Simulation summary

Crystal & Symmetry & Case & Method & Remark & Step-edge binding energy E$_{b}$ (most favourable terrace site to most favourable step site, positive for attraction to the step) [eV] & Change in step energy per unit length on moving B from the terrace to the step [meV/Å] & log10 of the step-to-terrace site occupancy ratio (most stable site of each, dilute Boltzmann estimate at 25 °C) & log10 of the step-to-terrace site occupancy ratio (most stable site of each, dilute Boltzmann estimate at 200 °C) & log10 of the step-to-terrace site occupancy ratio (most stable site of each, dilute Boltzmann estimate at 400 °C) \\
\hline
Cu & Fm-3m & adsorbed atomic B on the (111) surface, unreconstructed, with the B step (close-packed, with a triangular microfacet), on the vicinal (332) surface with terraces 11.7 Å wide, one B per 7.6 Å of step & r2SCAN+rVV10 on rescaled PBEsol geometries & this method missed its lab check & 0.87 & -115 & 14.7 & 9.3 & 6.5 \\